First-principles data

formula  system  theory  remark  result
amorphous SiO2 with 4.1 OH per nm²  reaction O-H* + Ru(EtCp)(dmpd) → O-Ru(EtCp)* + Hdmpd (Ru(EtCp)(dmpd) = (2,4-dimethylpentadienyl)(ethylcyclopentadienyl)ruthenium) at a full inhibitor layer of trimethoxy(propyl)silane (bound by Si(nPr)(OMe)3 + H* → SiC5H13O2* + CH4O; 2.8 per nm²), less one molecule per cell,, 1.45 nm² cell  r2SCAN+rVV10  one patch of a glass that a learned potential made; the slab has a lower form  H–C distance of the forming or breaking bond in the activated complex 1.41 Å; Ru–O distance of the forming or breaking bond in the activated complex 3.22 Å; O–H distance of the forming or breaking bond in the activated complex 1.45 Å; transition-state Ru···C separation, minimum of 5 reacting pairs 2.14 Å; TS Ru–C distance (reacting, longest of 5) 2.23 Å
amorphous HfO2 with 6.7 OH per nm²  reaction [C6H5N]H* + HfCp2Me2 → [C6H5N]Hf(C5H5)2Me* + CH4 (HfCp2Me2 = bis(cyclopentadienyl)dimethylhafnium) at a full inhibitor layer of aniline (bound by aniline + OH* → C6H6N* + H2O; 4.2 per nm²), less one molecule per cell,, 1.19 nm² cell  r2SCAN+rVV10  one patch of a glass that a learned potential made  H–C distance of the forming or breaking bond in the activated complex 1.33 Å; Hf–N distance of the forming or breaking bond in the activated complex 2.53 Å; N–H distance of the forming or breaking bond in the activated complex 1.37 Å; Hf–C distance of the forming or breaking bond in the activated complex 2.57 Å